Simulation summary

Within r²SCAN ΔSCF, the (Al(Zr) + V(O)) complex in baddeleyite (zirconium oxide) (charge +1, on the O site with 3 Zr at 2.05 to 2.16 Å, atom: Al with 5 O at 1.82 to 2.02 Å, part of the defect) (remark: such values missed their lab check, which had only other elements) is found to have an Al 2p XPS chemical shift vs. Al on the Zr site (q = -1) of 0.33 eV, an initial-state component of the Al 2p XPS chemical shift, referenced to aluminum substituting for zirconium in the -1 charge state of 0.31 eV and a final-state contribution to the Al 2p core-level shift relative to Al on the Zr site in charge state -1 of 0.02 eV.

P on Al's site in α-Al2O3 (R-3c) (charge +2, atom: Al with 6 O at 1.81 to 2.24 Å, 3.6 Å from the defect) was studied in r²SCAN ΔSCF (remark: such values missed their lab check, which had only other elements), where its Al 2p XPS chemical shift relative to the defect-free host equals 0.83 eV, its initial-state contribution to the Al 2p core-level shift relative to the perfect crystal equals 0.81 eV and its final-state contribution to the Al 2p core-level shift relative to the perfect crystal equals 0.02 eV.

An Al atom (bonded to 4 O at 1.71 to 1.82 Å; 2.8 Å from the defect's centre; 3.0 Å into the amorphous Al2O3 from the interface) at an O vacancy with added H (charge +1; 0.3 Å into the amorphous Al2O3 from the interface) in a stack of a-Al2O3/a-SiO2 stack was studied in r²SCAN ΔSCF on HSE06 geometries (remark: atoms' shifts narrowly missed their lab check; one small model of the interface; includes a wider rearrangement of the stack; the frozen core made Al's shifts 12% off in test molecules), where its Al 2p binding energy shift with respect to the same atom without the defect equals 1.32 eV.

Al on Hf's site next to C on O's site in HfZrO4 (Pc) (polar orthorhombic phase, Hf and Zr in alternate (001) planes, charge +3, on the O site with 2 Hf at 2.04 to 2.13 Å and 1 Zr at 2.17 Å, atom: Al with 4 O at 1.80 to 1.93 Å, 1 C at 1.96 Å, 1 Hf at 2.89 Å and 1 Zr at 2.91 Å, part of the defect) was studied in r²SCAN ΔSCF (remark: such values missed their lab check, which had only other elements), where its Al 2p XPS chemical shift vs. Al on the Hf site (q = -1) equals -0.40 eV, its initial-state component of the Al 2p XPS chemical shift, referenced to aluminum substituting for hafnium in the -1 charge state equals -0.34 eV and its final-state contribution to the Al 2p core-level shift relative to Al on the Hf site in charge state -1 equals -0.06 eV.

Within PBEsol ΔSCF on r²SCAN geometries, Cl(N) in aluminum nitride (charge 0, atom: Al with 4 N at 1.89 to 2.06 Å, 1 Cl at 2.12 Å and 3 Al at 2.58 Å, 2.1 Å from the defect) (remark: such values missed their lab check, which had only other elements) is found to have an Al 2p XPS chemical shift relative to the defect-free host of 0.02 eV.

An Al atom (bonded to 4 O at 1.74 to 1.83 Å; 3.4 Å from the defect's centre; 1.9 Å into the amorphous Al2O3 from the interface at the N face (000-1) of Al0.25Ga0.75N) at an O vacancy (charge +2; 2.9 Å into the amorphous Al2O3 from the interface at the N face (000-1) of Al0.25Ga0.75N) in a stack of Al0.25Ga0.75N(0001)–Al2O3 interface structure was studied in HSE06 ΔSCF (remark: atoms' shifts narrowly missed their lab check; one small model of the interface; the glass has partly ordered; includes a wider rearrangement of the stack; atoms move off their sites; the frozen core made Al's shifts 12% off in test molecules; includes this model's interface dipole), where its Al 2p CLS vs. the mean BE in the defect-free Al0.25Ga0.75N interior equals 2.88 eV.

Within PBEsol ΔSCF on r²SCAN geometries, an Al atom (bonded to 3 O at 1.74 to 1.78 Å and 1 Pt at 2.45 Å; 2.1 Å into the amorphous Al2O3 from the electrode's outer plane) in a stack of a-Al2O3 between platinum (111) contacts (remark: atoms' shifts narrowly missed their lab check; one small model of the interface; the shift's zero is unsure by a few tenths of an eV; the frozen core made Al's shifts 12% off in test molecules) is found to have an Al 2p core-level shift with respect to the mean binding energy in a-Al2O3 3–5.5 Å from the metal of -0.90 eV, an initial-state term of ΔEB(Al 2p) relative to the mean EB at 3–5.5 Å from the metal in the a-Al2O3 of -0.32 eV and a core-hole screening contribution to the Al 2p shift with respect to the average line in the amorphous Al2O3 between 3 and 5.5 Å from the metal of -0.58 eV.

An Al atom (bonded to 3 O at 1.74 to 1.80 Å and 1 N at 1.78 Å; bonded to the added N; 0.5 Å into the amorphous Al2O3 from the interface) at an O vacancy with added N (charge -1; 0.1 Å into the amorphous InGaZnO4 from the interface) in a stack of amorphous Al2O3 on amorphous InGaZnO4 was studied in PBEsol ΔSCF on HSE06 geometries (remark: atoms' shifts narrowly missed their lab check; one small model of the interface; includes a wider rearrangement of the stack; the frozen core made Al's shifts 12% off in test molecules), where its Al 2p core-electron binding energy shift (ΔCEBE), zeroed at the interior average of the amorphous Al2O3 film without the defect equals -0.84 eV, its Al 2p ΔBE (initial-state part, ref. mean BE inside a-Al2O3 without the defect) equals -0.56 eV and its screening contribution to the Al 2p binding-energy shift with respect to the average inside the a-Al2O3 without the defect equals -0.28 eV.